Calculations on a phosphorus-on-arsenic substitution in Zr3Ti3SiAs2 (No. 157) (1 in 6) with DFT-r2SCAN yield a DOS within ~0.4 eV of EF of 0.515 states/eV per atom.
With OFR2, we obtain for TiAg4Al (No. 65) a DOS within ~0.4 eV of EF of 0.454 states/eV per atom.
With r²SCAN+D3(BJ)-ATM, we obtain for MgAl11N8As4 (No. 156) (far pair) a DOS within ~0.4 eV of EF of 0.069 states/eV per atom and an energy of the pair relative to the two isolated defects of -0.051 eV.
With DFT-r2SCAN, we obtain for a neutral Ni vacancy in Mo7Ni (Im-3m) (32-atom cell) (remark: doubtful: the average over energy may be far from the value at the Fermi level itself, and can even change the other way) a DOS within ~0.4 eV of EF of 0.823 states/eV per atom.
With DFT-r2SCAN, we obtain for a potassium-on-sodium substitution in NaBi2 (No. 227) (25% K) (remark: doubtful) a DOS within ~0.4 eV of EF of 0.360 states/eV per atom.
With DFT (LDA), we obtain for VPt3 (No. 194) a DOS within ~0.4 eV of EF of 1.108 states/eV per atom, an electron spin polarization in an energy window around EF of 0.63 % and a largest single-site spin moment (m_max) of 0.017 Bohr magnetons. Measurements on VPt3 (phase not stated) find an ordered moment of 1 μB (for V, 1.7 K, atomically ordered).
Calculations on a cobalt-on-manganese substitution in G-phase MnAl12 (1 in 4) with HISS yield a DOS within ~0.4 eV of EF of 0.219 states/eV per atom.
Calculations on Pt2Cu5Ge (No. 55) with HISS yield a DOS within ~0.4 eV of EF of 0.238 states/eV per atom.
With DFT-r2SCAN, we obtain for Nb substituting for Sc in CaScSn6 (P4/mmm) (1 in 4) a DOS within ~0.4 eV of EF of 0.480 states/eV per atom.
With DFT (LDA), we obtain for ordered In0.125Ga0.875 (No. 139) a DOS within ~0.4 eV of EF of 0.395 states/eV per atom.
With DFT-PBEsol, we obtain for neutral interstitial copper in ZrCuGa (No. 187) (36-atom cell) a DOS within ~0.4 eV of EF of 0.472 states/eV per atom.
With DFT (LDA), we obtain for BiMnO3 (No. 62) a DOS within ~0.4 eV of EF of 0.230 states/eV per atom, an electron spin polarization in an energy window around EF of 34.68 % and a largest single-site spin moment (m_max) of 3.531 Bohr magnetons. Experimentally, BiMnO3 (monoclinic perovskite, C2) has an ordered moment of 3.2 μB (for Mn, 20 K, neutron powder diffraction).